With r2SCAN+rVV10, we obtain for V single atom on a free-standing 1H-MoTe2 monolayer with a single O-for-Te substitution in the top Te layer (adsorbed from above) (remark: this method missed its lab check) a height above the sheet's mid-plane of 2.63 Å.
With rev-vdW-DF2, we obtain for Sr single atom on a free-standing 1H-TaS2 monolayer with a single O-for-S substitution in the top S layer (adsorbed from below) (remark: the same calculation in r2SCAN+rVV10 missed its lab check) a height above the sheet's mid-plane of -3.42 Å.
Calculations on isolated Mo atom on defective free-standing ML 1H-MoTe2 (one V_Te, upper Te sublayer) (adsorbed from below) with r2SCAN+rVV10 (remark: this method missed its lab check) yield a height above the sheet's mid-plane of -1.04 Å.
Calculations on one Zr atom on a substrate-free GaSe single layer with an isolated Se vacancy in the uppermost Se plane (at the lowest-energy site) with r2SCAN+rVV10 (remark: a lower state that displaces an atom of the sheet isn't counted) yield a height above the sheet's mid-plane of 0.17 Å, a Bader charge of Zr of 1.31 e, a Hirshfeld moment of Zr of 0.00 μB, a net spin moment of 0.0 μB, a shortest Zr-Ga distance of 2.61 Å and a shortest Zr-Se distance of 2.85 Å.
Calculations on Y single atom on a free-standing 1H-MoSe2 monolayer with a single O-for-Se substitution in the top Se layer (at the top of the penetration barrier) with r2SCAN+rVV10 yield a height above the sheet's mid-plane of -1.82 Å, a Bader charge of Y of 1.86 e, a Hirshfeld moment of Y of 0.07 μB, a net spin moment of 1 μB, a shortest Y-O distance of 2.20 Å and a shortest Y-Se distance of 2.54 Å.
With r2SCAN+rVV10, we obtain for one Cr atom on free-standing monolayer 1T-ZrS2 with one S vacancy in the upper face (at the transition state for passing through) a height above the sheet's mid-plane of 0.20 Å, a Bader charge of Cr of 0.90 e and a deformation energy of the sheet of 2.73 eV.